| formula | case | method | remark | result |
|---|---|---|---|---|
| gaseous ZrCp(NMe2) | name: (cyclopentadienyl)(dimethylamido)zirconium | ωB97X-D3(BJ) | - | shortest distance from the central zirconium atom to a ligand carbon atom 2.405 Å; longest centre–ligand distance r_max(Zr–C) 2.578 Å; r(Zr-N) 2.049 Å; Cp(centroid)–Zr–N angle 154 deg |
| α-cristobalite SiO2(101) slab bearing 4.9 single silanols (≡Si-OH) per square nanometer of surface | band of the O-H stretch of OH bonded to Si (3 modes per cell) at the reacting site before the step O-H* + Hf(OMe)4 → O-Hf(OMe)3* + MeOH, 1.6 nm² per periodic cell | rev-vdW-DF2 | not checked against measurements | IR intensity per cell with the field normal to the surface 7.7 km/mol |
| the aqueous equilibrium [Hg(OH)2(H2O)] ⇌ [Hg(OH)3]⁻ + H⁺ | - | ωB97M-V/C-PCM//B3LYP-D4 with no outer waters and a literature proton hydration energy | the same calculation in ωB97M-V/SMD missed its lab check | acid dissociation exponent at 25 °C 21.5 |
| gas-phase reaction Ge(SiCl3)Cl3 → GeCl3 + SiCl3 | - | a collision-limit estimate on ωB97M-V//PBE0-D3(BJ) | not checked against measurements | log10(k∞,max/s⁻¹) at 200 °C -11.4; log10(k∞,max/s⁻¹) at 300 °C -5.9; log10(k∞,max/s⁻¹) at 400 °C -2.1 |
| Si(100)-(2×1), with one H on each dimer atom | acetylacetone (enol) adsorbed, 1.18 nm² cell | r²SCAN+rVV10 | not checked against measurements | energy change on adsorption of the intact molecule (negative if bound) -0.38 eV |
| the gas-phase dissociative ionization e⁻ + Mo(CO)4(OH2) → Mo(CO)4 + H2O⁺ + 2 e⁻ | - | B2GP-PLYP-D3(BJ)//ωB97X-D3(BJ) | not checked against measurements | thermochemical onset at 0 K 13.46 eV |
| amorphous InGaZnO4 | O atom (neighbours Ga at 1.93 Å (which has 4 O), Zn at 1.96 Å (3 O), In at 2.13 Å (5 O), In at 2.48 Å (5 O); 2.03 Å from the defect) at an O vacancy (charge +2; the missing O was bonded to 2 In and 1 Zn; nearest metals In at 1.9 Å, In at 2.3 Å, Zn at 2.4 Å, Ga at 3.4 Å and Ga at 3.5 Å) | r²SCAN with half a core hole | such values missed their lab check; a learned potential made the glass; includes a lasting rearrangement of the glass | O K-edge absorption onset shift relative to the same atom without the defect 0.14 eV; O K-edge absorption centroid shift relative to the same atom without the defect -0.28 eV |
| Cu replacing Ga, plus added H, near the interface of an amorphous Al2O3 layer on amorphous InGaZnO4 | 1.9 Å into the a-InGaZnO4 from interface 1 | HISS | one site in one model; not checked against measurements | dissociation energy for release of a free H atom, defect charge q = 0 in both initial and final states 4.92 eV |